Calculated properties

We ran DFT-PBEsol on WNi2 in Cmcm and found that its density of electronic states g(E) within roughly 0.4 eV on either side of the Fermi level is 0.689 states/eV per atom.

When Mg2Zn2Cd2S4TeSe in Cm (superlattice with 1/1 periodicity) is calculated with DFT-r2SCAN, the hole conductivity effective mass (directional harmonic mean) is 0.353 m_0.

When Cr2FeAl in Immm is calculated with RPA@r2SCAN, the heat of formation is -0.1 eV per atom.

When SiGeS2Se2 in C2/m (superlattice with 2/2 periodicity) is calculated with PET-OMat-S+D3(BJ) (machine-learned potential), the heat of formation is -0.4 eV per atom.

We ran DFT-r2SCAN on AlSb in P42/mnm and found that its median energy of optical excitations is 3.916 eV.

We ran DFT-r2SCAN on ordered YSn0.5Ge0.5 in Amm2 (superlattice with 3/3 periodicity) and found that its mean Ge–neighbor distance (9 nearest neighbors) is 3.025 angstrom.

When KGdS2 in R-3m is calculated with mBEEF, the net magnetic moment μ is 1.8 μB/atom.

When CdHgSe2 in P4/mmm (3 + 3 superlattice) is calculated with DFT-r2SCAN, the calculated energy band gap is 0.0 eV.

When CaCoAuSi2 in I-4m2 is calculated with DFT-HSE06, the net magnetic moment μ is 0.4 μB/atom.

When an atomically thin sheet of CdBr2 is calculated with rev-vdW-DF2, the ionization energy is 7.4 eV.

When an atomically thin sheet of NbS2H (180°-twisted bilayer, S-on-S stacking) is calculated with HSE06+D3, the ionization energy is 6.9 eV.

Experimentally, TaCo2Al (Fm-3m) has a saturation moment per atom of 0.375 μB (L2_1). We ran DFT (LDA) on L21 TaCo2Al and found that its net magnetic moment μ is 0.3 μB/atom.